Calculated properties

According to r²SCAN, Mg on Si's site next to interstitial Li in alpha-quartz SiO2 (P3221) (in its lowest form at each charge) (remark: not checked against measurements) has a relaxation volume (charge state -1, electron reservoir at the VBM) of 23.5 Å3, a relaxation volume in charge state -1 with the Fermi level at the conduction band minimum of 8.6 Å3, a change in formation energy per unit tensile biaxial strain in the (001) plane for charge state -1 with the Fermi level at the valence band maximum of -129 meV/%, a rate of change of the formation energy with uniaxial-stress tensile strain along [100], q = -1, Fermi energy at the valence band edge, lowest value over orientations of -80 meV/% and a maximum strain derivative of the defect formation energy over orientations, uniaxial tension along [100], charge state -1, Fermi level at the VBM of -2 meV/%.
According to rev-vdW-DF2//r²SCAN+rVV10, the reaction Cl(g) → Cl(surface) on initially bare Si(111), with adatoms and rest atoms (2×2), after adsorbing 11.7 Cl per nm² (1.53 nm² cell) (remark: r2SCAN+rVV10 missed its lab check on metals; a rebuilt layer, which a real surface needn't reach) has an average ΔE of reaction over the coverage range from zero to the present coverage of -3.60 eV.